Calculated properties

DFT-PBEsol run on RuK2O2F4 (space group C2/m, no. 12), nitrogen dopant on an oxygen site (N_{O}), site fraction 1/8 finished: cell spin magnetic moment = 1 μ_B
DFT (r2SCAN) run on ordered Cd0.25Hg0.25Zn0.5S (space group P-42m, no. 111), neutral mercury-site vacancy (V_{Hg}), 32-atom supercell (remark: doubtful: the moment doesn't fit the electron count, so bands are partly filled on this k-mesh) finished: cell spin magnetic moment = 1.622 μ_B, largest local magnetic moment (spin contribution) = 0.189 μ_B
PBEsol+U run on MgSiO3 post-perovskite (space group Cmcm, no. 63), chromium dopant on a silicon site (Cr_{Si}), Cr doping level: 16.7% finished: cell spin magnetic moment = 2 μ_B, largest local magnetic moment (spin contribution) = 2.147 μ_B
RS-DDH run on InRbP (space group C2/m, no. 12), neutral indium-site vacancy (V_{In}), 36-atom supercell finished: cell spin magnetic moment = 1 μ_B, largest local magnetic moment (spin contribution) = 0.180 μ_B
r²SCAN+D3(BJ)-ATM run on Sc2S3 (space group Fddd), Ru substituting for Sc (site 2 of 2), 1 in 16 finished: cell spin magnetic moment = 1 μ_B, largest local magnetic moment (spin contribution) = 0.731 μ_B
DFT (r2SCAN) run on 2H-BaNiO3 (space group P63/mmc), Be substituting for O, 1 in 18 finished: cell spin magnetic moment = 2 μ_B, largest local magnetic moment (spin contribution) = 0.502 μ_B
DFT-PBEsol run on wurtzite-stannite MnCu2GeS4, neutral germanium-site vacancy (V_{Ge}), 32-atom supercell finished: cell spin magnetic moment = 16 μ_B, largest local magnetic moment (spin contribution) = 3.640 μ_B
BEEF-vdW run on ZnC4H2O4 (space group C2/c, no. 15), phosphorus dopant on a carbon site (P_{C}) (next to 1 H), site fraction 1/16 finished: cell spin magnetic moment = 1 μ_B, largest local magnetic moment (spin contribution) = 0.306 μ_B
r²SCAN+D3(BJ) run on HfSnGe2O7 (space group C2, no. 5), neutral fluorine at an interstitial site (F_{i}), 33-atom supercell finished: cell spin magnetic moment = 1 μ_B, largest local magnetic moment (spin contribution) = 0.227 μ_B
DFT (r2SCAN) run on Zn4Be3Te7 (space group R3m, no. 160), neutral beryllium-site vacancy (V_{Be}) (site 2 of 3), 42-atom supercell (remark: doubtful: the moment doesn't fit the electron count, so bands are partly filled on this k-mesh) finished: cell spin magnetic moment = 0.875 μ_B, largest local magnetic moment (spin contribution) = 0.119 μ_B
DFT (r2SCAN) run on SnTiS4 (space group I-4, no. 82), aluminum dopant on a titanium site (Al_{Ti}), site fraction 1/5 finished: cell spin magnetic moment = 0.999 μ_B, largest local magnetic moment (spin contribution) = 0.106 μ_B
DFT (LDA) run on ordered W0.25Mo0.75 (space group Fm-3m, no. 225), iron dopant on a molybdenum site (Fe_{Mo}) (next to 4 Mo and 4 W), Fe doping level: 4.17% (remark: doubtful: the moment doesn't fit the electron count, so bands are partly filled on this k-mesh) finished: cell spin magnetic moment = 2.818 μ_B, largest local magnetic moment (spin contribution) = 2.121 μ_B
DFT (r2SCAN) run on Zn5MgS3Te3 (space group P3m1, no. 156), neutral zinc-site vacancy (V_{Zn}) (site 2 of 5), 36-atom supercell (remark: doubtful) finished: cell spin magnetic moment = 0.313 μ_B, largest local magnetic moment (spin contribution) = 0.057 μ_B
DFT-PBEsol run on CrCuBaTe3 (space group P2_1/m, no. 11), neutral native tellurium interstitial (Te_{i}), 24-atom supercell finished: cell spin magnetic moment = 12 μ_B, largest local magnetic moment (spin contribution) = 3.073 μ_B
vdW-DF-C09 run on Ga4In2Te3S3, antimony dopant on a tellurium site (Sb_{Te}) (next to 1 Ga and 2 In) in a sheet, Sb doping level: 16.7% (remark: doubtful) finished: cell spin magnetic moment = 0.294 μ_B, largest local magnetic moment (spin contribution) = 0.062 μ_B
DFT-PBEsol run on Ga2In3ScN6 (space group P3m1, no. 156), neutral nitrogen-site vacancy (V_{N}) (site 3 of 6), 36-atom supercell (remark: doubtful: the moment doesn't fit the electron count, so bands are partly filled on this k-mesh) finished: cell spin magnetic moment = 0.875 μ_B, largest local magnetic moment (spin contribution) = 0.072 μ_B
DFT (r2SCAN) run on K2CdSnS4 (space group C2), neutral K interstitial, 32-atom cell finished: cell spin magnetic moment = 1 μ_B, largest local magnetic moment (spin contribution) = 0.204 μ_B
DFT (LDA) run on ordered Ga0.75Al0.25Te0.25Se0.75 (space group P3m1, no. 156), neutral aluminum-site vacancy (V_{Al}) (next to 1 Ga and 3 Te), 64-atom supercell (remark: doubtful: the moment doesn't fit the electron count, so bands are partly filled on this k-mesh) finished: cell spin magnetic moment = 0.644 μ_B, largest local magnetic moment (spin contribution) = 0.097 μ_B
PBEsol+U run on CrKO2 (space group P6_3/mmc, no. 194), neutral chromium-site vacancy (V_{Cr}), 32-atom supercell (remark: not the ground state) finished: cell spin magnetic moment = 18 μ_B, largest local magnetic moment (spin contribution) = 2.920 μ_B
r²SCAN+rVV10 run on LiLa2RuO6 (space group C2/m), Re substituting for Ru, 1 in 4 (remark: not the ground state; doubtful) finished: cell spin magnetic moment = 7 μ_B, largest local magnetic moment (spin contribution) = 1.886 μ_B
DFT (r2SCAN) run on CuLi4NBr2 (space group Immm, no. 71), sulfur dopant on a bromine site (S_{Br}), site fraction 1/10 finished: cell spin magnetic moment = 1 μ_B, largest local magnetic moment (spin contribution) = 0.119 μ_B
mBJ run on sillimanite (Al2SiO5) (space group Pnma, no. 62), germanium dopant on an aluminum site (Ge_{Al}) (6-fold site), site fraction 1/8 (remark: doubtful) finished: cell spin magnetic moment = 1 μ_B, largest local magnetic moment (spin contribution) = 0.440 μ_B
r²SCAN+rVV10 run on ThNAt (space group P4/nmm, no. 129), germanium dopant on a nitrogen site (Ge_{N}), site fraction 1/8 finished: cell spin magnetic moment = 1 μ_B, largest local magnetic moment (spin contribution) = 0.315 μ_B
r²SCAN+rVV10 run on ZnB2CrO6 (space group R-3, no. 148), neutral native oxygen interstitial (O_{i}), 40-atom supercell finished: cell spin magnetic moment = 8 μ_B, largest local magnetic moment (spin contribution) = 1.910 μ_B
DFT (r2SCAN) run on CrCoMgS4 (space group Imma, no. 74), phosphorus dopant on a sulfur site (P_{S}) (next to 2 Co, 1 Cr and 1 Mg), site fraction 1/16 (remark: doubtful) finished: cell spin magnetic moment = 11 μ_B
PBEsol+U run on Ba6Ni5O15 (space group R32), neutral Ba vacancy (8-fold site), 26-atom cell finished: cell spin magnetic moment = 2 μ_B, largest local magnetic moment (spin contribution) = 1.543 μ_B
DFT-PBEsol run on CsHSe (space group R3m), neutral H vacancy, 36-atom cell finished: cell spin magnetic moment = 1 μ_B, largest local magnetic moment (spin contribution) = 0.771 μ_B
DFT-PBEsol run on Ga2ZnO4 (space group I4_1/amd, no. 141), palladium dopant on a gallium site (Pd_{Ga}), site fraction 1/8 (remark: doubtful: the moment doesn't fit the electron count, so bands are partly filled on this k-mesh) finished: cell spin magnetic moment = 0.874 μ_B, largest local magnetic moment (spin contribution) = 0.488 μ_B
DFT (r2SCAN) run on Mn2Sn3O8 (space group C2/m), N substituting for O (next to 3 Sn), 1 in 16 finished: cell spin magnetic moment = 19 μ_B, largest local magnetic moment (spin contribution) = 4.245 μ_B
PBEsol+U run on monoclinic WO3 (space group P2_1/c, no. 14), titanium dopant on a tungsten site (Ti_{W}) (site 2 of 2), site fraction 1/8 finished: cell spin magnetic moment = 0.000 μ_B, largest local magnetic moment (spin contribution) = 0.000 μ_B
DFT (LDA) run on Ga5InSb6 (space group P3m1, no. 156), neutral gallium-site vacancy (V_{Ga}) (site 5 of 5), 36-atom supercell (remark: doubtful: the moment doesn't fit the electron count, so bands are partly filled on this k-mesh) finished: cell spin magnetic moment = 0.561 μ_B, largest local magnetic moment (spin contribution) = 0.118 μ_B
PBEsol+D3(BJ) run on AlAg2BO4 (space group I-4, no. 82), lead dopant on an aluminum site (Pb_{Al}), site fraction 1/4 (remark: doubtful: the moment doesn't fit the electron count, so bands are partly filled on this k-mesh) finished: cell spin magnetic moment = 0.778 μ_B, largest local magnetic moment (spin contribution) = 0.092 μ_B